Computed values

| compound | space group | system | theory | remark | result | measured |
|---|---|---|---|---|---|---|
| magnesium aluminum oxide | Cm, monoclinic | - | r²SCAN | - | net magnetic moment 0.00 μB/atom | - |
| CuAl3O6 | Pna21, orthorhombic | - | r²SCAN | - | largest atomic moment 1.03 μB; magnetisation 0.00 T; lead of parallel spins over the best other order -4 meV per magnetic atom | - |
| RhAsSe | R-3, rhombohedral | - | r2SCAN+rVV10 | - | net magnetic moment 0.00 μB/atom | - |
| AgBiP2S6 | P21 | (210) surface | r2SCAN+rVV10 | - | surface energy 0.34 J/m2 | - |
| ordered In0.25Ga0.75Sb0.75As0.25 | Pmn21, orthorhombic | - | r2SCAN+rVV10 | - | bulk modulus 56 GPa | - |
| HfCr2 (110) | Fd-3m, cubic | - | r²SCAN | - | surface energy 2.20 J/m2 | - |
| wurtzite aluminium arsenide | - | - | r2SCAN+rVV10 | - | density 3.73 g/cm³; energy above competing phases 6 meV/atom; cohesive energy 4.01 eV/atom | AlAs (F-43m): density = 3.79 g/cm³ (298 K); AlAs (zincblende, F-43m): cohesive energy = 4 eV per atom |
| AgVMoO5(TeO3) | P21/c, monoclinic | - | r²SCAN | - | computed band gap 2.48 eV | - |
| NiPdSi | P4/nmm, tetragonal | neutral Ni monovacancy | r²SCAN | - | change of the net moment by a vacancy 0.00 μB | - |
| Mo2CuZn2Ge | C2/m, monoclinic | - | r²SCAN | - | computed band gap 0.00 eV | - |
| ordered Mg0.5Cd0.5S (111) | I-42d, tetragonal | - | r²SCAN | - | surface energy 0.54 J/m2 | - |
| Ti4GaC3 | P63/mmc, hexagonal | - | r²SCAN | - | volume 11.9 Å³/atom | - |
| Cs8Zn11GeS16 | P1, triclinic | no spin | r²SCAN | - | volume 26.3 Å³/atom | - |
| Ba5BeTa24O66 | P1 | - | r²SCAN | - | density 7.91 g/cm³; energy above competing phases 27 meV/atom; cohesive energy 7.24 eV/atom | - |
| RhPt5Cu2Al2 | Amm2 | - | r²SCAN | - | shear modulus 69 GPa; Young's modulus 189 GPa | - |
| In2SeS2 | R-3m, rhombohedral | - | the study of doping limits (r2SCAN+rVV10, against HSE06's band edges) | - | n-type doping limit below the conduction-band bottom -0.95 eV | - |
| Cu3Ga3Al2(NH3)2Se9 | C2, monoclinic | - | HSE | - | computed band gap 1.11 eV | - |
| LaPt2Si (118) | I41/amd, tetragonal | - | r²SCAN | - | work function 3.70 eV | - |
| GaIrO4 (100) | Cmmm, orthorhombic | - | r²SCAN | - | surface energy 0.74 J/m2 | - |
| GdMg11AlSi11O36 | Pm, monoclinic | - | r²SCAN | - | volume 8.4 Å³/atom | - |
| SrBeGeO4 | Cc, monoclinic | - | HSE | - | computed least direct gap 5.87 eV | - |
| CsAg2VSeS3 | Pna21, orthorhombic | - | r2SCAN+rVV10 | - | computed least direct gap 1.25 eV | - |
| TaFeAl | Cmcm, orthorhombic | - | r²SCAN | - | bulk modulus 174 GPa | - |
| cobalt(II) pyrovanadate | P21/c, monoclinic | - | r2SCAN+U | - | formation energy -2.01 eV/atom | - |
| Ca6ZrO8 | Fm-3m, cubic | - | r²SCAN | - | net magnetic moment 0.00 μB/atom | - |
| NaTi5O10 | P2/m | - | r²SCAN | the magnetic order is undecided | largest atomic moment 0.32 μB; magnetisation 0.00 T; size of the spin polarisation at Fermi level 0.00 %; lead of parallel spins over the best other order -2 meV per magnetic atom | - |
| CsTa14W2Si16N40 | Amm2 | - | r²SCAN | - | formation energy -1.23 eV/atom | - |
| ordered Mg0.25Zn0.75Po | P-43m, cubic | interstitial H atom | the study of a defect (r2SCAN+rVV10, against HSE06's band edges) | - | defect's formation energy in mid-gap, under the growth that favours it 1.61 eV | - |
| Cs4NaSnWO3F9 | P21/m | (001) surface | r²SCAN | - | ionization energy 5.93 eV | - |
| Sr2ScTaO6 | P21/c, monoclinic | - | PBE0 | - | formation energy -3.35 eV/atom | - |
| copper(II) metasilicate | Pmma, orthorhombic | - | r2SCAN+rVV10 | - | formation energy -2.10 eV/atom | - |
| Sr2NiTaO6 | I4/m, tetragonal | - | HSE | - | computed least direct gap 1.43 eV | - |